{"compound": "TaWZr2C4", "space_group": "R-3m", "method": "DFT-LDA", "electronic DOS in a window of about ±0.2 eV centered on the Fermi energy [states/eV per atom]": 0.304}
{"compound": "Sr-Hg-In-Bi compound SrHg2InBi", "space_group": "C2/m, monoclinic", "system": "+2% biaxial strain in the (010) plane, other dimensions held", "method": "vdW-DF", "remark": "doubtful", "electronic DOS in a window of about ±0.2 eV centered on the Fermi energy [states/eV per atom]": 0.242}